Calculated properties

When one NH3 molecule in amorphous SiO₂ structure of typical density obtained via bond-switching moves (at one cell's bottleneck, in a ring of 7 Si and 7 O atoms, centred 2.33 Å from the nearest atom of the undisturbed glass, closest contact H to O 1.99 Å, at the transition state) is calculated with r2SCAN+rVV10 (remark: the glass is a bond-switching model), the harmonic wavenumber of the guest with the glass held still (7th highest mode) is 490 cm-1, the harmonic wavenumber of the guest with the glass held still (8th highest mode) is 360 cm-1, the harmonic wavenumber of the guest with the glass held still (9th highest mode) is 290 cm-1, the harmonic wavenumber of the guest with the glass held still (10th highest mode) is 280 cm-1 and the harmonic wavenumber of the guest with the glass held still (11th highest mode) is 200 cm-1.
When one N2 molecule in Si₂₇C₁₈O₄₅H₅₄ supercell representing low-k OSG (SiCOH) with 2 terminal methyls per 3 Si (at one cell's bottleneck, centred 2 Å from the nearest atom of the undisturbed glass, closest contact N to H 2.61 Å, at the transition state) is calculated with r2SCAN+rVV10 (remark: the glass is a bond-switching model; the top is approximate, as no saddle converged), the harmonic wavenumber of the guest with the glass held still (highest mode) is 2490 cm-1, the harmonic wavenumber of the guest with the glass held still (2nd highest mode) is 140 cm-1, the harmonic wavenumber of the guest with the glass held still (3rd highest mode) is 120 cm-1, the harmonic wavenumber of the guest with the glass held still (4th highest mode) is 100 cm-1 and the harmonic wavenumber of the guest with the glass held still (5th highest mode) is 90 cm-1.
When one NO molecule in Si₄O₅N₂ in the amorphous state (at one cell's lowest site, centred 2.94 Å from the nearest atom of the undisturbed glass, closest contact N to O 2.77 Å, at rest) is calculated with r2SCAN+rVV10 (remark: a learned potential made the glass; the search can miss sites where the gas takes an electron or reacts), the harmonic wavenumber of the guest with the glass held still (highest mode) is 1970 cm-1, the harmonic wavenumber of the guest with the glass held still (2nd highest mode) is 170 cm-1, the harmonic wavenumber of the guest with the glass held still (3rd highest mode) is 120 cm-1, the harmonic wavenumber of the guest with the glass held still (4th highest mode) is 90 cm-1, the harmonic wavenumber of the guest with the glass held still (5th highest mode) is 80 cm-1 and the harmonic wavenumber of the guest with the glass held still (6th highest mode) is 60 cm-1.
We ran r2SCAN+rVV10 on one NH3 molecule in Si₂₈B₆P₄O₇₅ model of BPSG with three B and two P for every 14 Si (at one cell's bottleneck, in a ring of 9 Si, 1 P and 10 O atoms, centred 2.12 Å from the nearest atom of the undisturbed glass, closest contact H to O 1.93 Å, at the transition state) (remark: the glass is a bond-switching model; a lower path may be missing) and found that its harmonic wavenumber of the guest with the glass held still (7th highest mode) is 540 cm-1, its harmonic wavenumber of the guest with the glass held still (8th highest mode) is 390 cm-1, its harmonic wavenumber of the guest with the glass held still (9th highest mode) is 350 cm-1, its harmonic wavenumber of the guest with the glass held still (10th highest mode) is 310 cm-1 and its harmonic wavenumber of the guest with the glass held still (11th highest mode) is 220 cm-1.
When one Ar atom in amorphous Si₃₆O₇₅H₆ cell representing SiO₂ with one OH per six silicon atoms (at one cell's bottleneck, in a ring of 10 Si and 10 O atoms, centred 0.64 Å from the nearest atom of the undisturbed glass, closest contact Ar to H 2.32 Å, at the transition state) is calculated with r2SCAN+rVV10 (remark: the glass is a bond-switching model), the harmonic wavenumber of the guest with the glass held still (highest mode) is 240 cm-1 and the harmonic wavenumber of the guest with the glass held still (2nd highest mode) is 130 cm-1.
We ran r2SCAN+rVV10 on one Cl2 molecule in non-crystalline SiOCN with 11 atom % H (represented by Si₄₀O₄₀N₁₈C₁₀H₁₄) (at one cell's lowest site, centred 3.14 Å from the nearest atom of the undisturbed glass, closest contact Cl to N 2.52 Å, at rest) (remark: the glass is a bond-switching model; for the intact gas, which may also react with the glass) and found that its harmonic wavenumber of the guest with the glass held still (highest mode) is 410 cm-1, its harmonic wavenumber of the guest with the glass held still (2nd highest mode) is 150 cm-1, its harmonic wavenumber of the guest with the glass held still (3rd highest mode) is 130 cm-1, its harmonic wavenumber of the guest with the glass held still (4th highest mode) is 100 cm-1, its harmonic wavenumber of the guest with the glass held still (5th highest mode) is 60 cm-1 and its harmonic wavenumber of the guest with the glass held still (6th highest mode) is 50 cm-1.
We ran r2SCAN+rVV10 on one Ne atom in organosilicate glass (SiCOH) with CH2 as a quarter of its bridges (modelled as Si32C16O48H32) (at one cell's bottleneck, in a ring of 8 Si, 2 C and 6 O atoms, centred 1.51 Å from the nearest atom of the undisturbed glass, closest contact Ne to H 2.34 Å, at the transition state) (remark: the glass is a bond-switching model) and found that its harmonic wavenumber of the guest with the glass held still (highest mode) is 210 cm-1 and its harmonic wavenumber of the guest with the glass held still (2nd highest mode) is 100 cm-1.
When one NO molecule in organosilicate glass (SiCOH) with one methyl group to three Si (modelled as Si30C10O55H30) (at one cell's bottleneck, in a ring of 12 Si and 12 O atoms, centred 1.24 Å from the nearest atom of the undisturbed glass, closest contact O to H 2.21 Å, at the transition state) is calculated with r2SCAN+rVV10 (remark: the glass is a bond-switching model; the search can miss sites where the gas takes an electron or reacts; the top is approximate, as no saddle converged), the harmonic wavenumber of the guest with the glass held still (highest mode) is 1960 cm-1, the harmonic wavenumber of the guest with the glass held still (2nd highest mode) is 200 cm-1, the harmonic wavenumber of the guest with the glass held still (3rd highest mode) is 160 cm-1, the harmonic wavenumber of the guest with the glass held still (4th highest mode) is 150 cm-1 and the harmonic wavenumber of the guest with the glass held still (5th highest mode) is 120 cm-1.
We ran r2SCAN+rVV10 on one H2O molecule in hydrogenated a-SiCN containing 39 atom % H (Si₃₆N₂₂C₂₈H₅₄ supercell) (at one cell's lowest site, centred 2.33 Å from the nearest atom of the undisturbed glass, closest contact H to N 1.98 Å, at rest) (remark: the glass is a bond-switching model; for the intact gas, which may also react with the glass) and found that its harmonic wavenumber of the guest with the glass held still (7th highest mode) is 150 cm-1, its harmonic wavenumber of the guest with the glass held still (8th highest mode) is 120 cm-1 and its harmonic wavenumber of the guest with the glass held still (9th highest mode) is 100 cm-1.
When one HF molecule in a-C:H with 36 at.% H (modeled as C₉₆H₅₄) (at one cell's lowest site, centred 2.1 Å from the nearest atom of the undisturbed glass, closest contact H to C 1.95 Å, at rest) is calculated with r2SCAN+rVV10 (remark: the glass is a bond-switching model), the harmonic wavenumber of the guest with the glass held still (highest mode) is 3370 cm-1, the harmonic wavenumber of the guest with the glass held still (2nd highest mode) is 640 cm-1, the harmonic wavenumber of the guest with the glass held still (3rd highest mode) is 470 cm-1, the harmonic wavenumber of the guest with the glass held still (4th highest mode) is 210 cm-1, the harmonic wavenumber of the guest with the glass held still (5th highest mode) is 160 cm-1 and the harmonic wavenumber of the guest with the glass held still (6th highest mode) is 80 cm-1.
When one He atom in P2O5-SiO2 glass with an atomic ratio Si:P of 8:1 (model composition Si₃₂P₄O₇₄) (at one cell's bottleneck, in a ring of 9 Si, 1 P and 10 O atoms, centred 2.14 Å from the nearest atom of the undisturbed glass, closest contact He to O 2.33 Å, at the transition state) is calculated with r2SCAN+rVV10 (remark: the glass is a bond-switching model), the harmonic wavenumber of the guest with the glass held still (highest mode) is 460 cm-1 and the harmonic wavenumber of the guest with the glass held still (2nd highest mode) is 180 cm-1.
When one H2O molecule in non-crystalline SiBCN with 8 atom % H (represented by Si₂₈B₂₄N₅₄C₈H₁₀) (at one cell's lowest site, centred 2.28 Å from the nearest atom of the undisturbed glass, closest contact O to Si 2.20 Å, at rest) is calculated with r2SCAN+rVV10 (remark: the glass is a bond-switching model; for the intact gas, which may also react with the glass), the harmonic wavenumber of the guest with the glass held still (7th highest mode) is 230 cm-1, the harmonic wavenumber of the guest with the glass held still (8th highest mode) is 180 cm-1 and the harmonic wavenumber of the guest with the glass held still (9th highest mode) is 150 cm-1.
We ran r2SCAN+rVV10 on one N2 molecule in Al₂O₃ in the amorphous state (at one cell's lowest site, centred 2.38 Å from the nearest atom of the undisturbed glass, closest contact N to Al 2.24 Å, at rest) (remark: a learned potential made the glass; for the intact gas, which may also react with the glass) and found that its harmonic wavenumber of the guest with the glass held still (highest mode) is 2470 cm-1, its harmonic wavenumber of the guest with the glass held still (2nd highest mode) is 350 cm-1, its harmonic wavenumber of the guest with the glass held still (3rd highest mode) is 270 cm-1, its harmonic wavenumber of the guest with the glass held still (4th highest mode) is 240 cm-1, its harmonic wavenumber of the guest with the glass held still (5th highest mode) is 200 cm-1 and its harmonic wavenumber of the guest with the glass held still (6th highest mode) is 190 cm-1.
We ran r2SCAN+rVV10 on one Cl2 molecule in hydrogenated amorphous silicon carbide (SiC:H) with 42% H (modelled as Si40C44H60) (at one cell's lowest site, centred 2.26 Å from the nearest atom of the undisturbed glass, closest contact Cl to H 2.22 Å, at rest) (remark: the glass is a bond-switching model; for the intact gas, which may also react with the glass) and found that its harmonic wavenumber of the guest with the glass held still (highest mode) is 370 cm-1, its harmonic wavenumber of the guest with the glass held still (2nd highest mode) is 210 cm-1, its harmonic wavenumber of the guest with the glass held still (3rd highest mode) is 170 cm-1, its harmonic wavenumber of the guest with the glass held still (4th highest mode) is 160 cm-1, its harmonic wavenumber of the guest with the glass held still (5th highest mode) is 140 cm-1 and its harmonic wavenumber of the guest with the glass held still (6th highest mode) is 100 cm-1.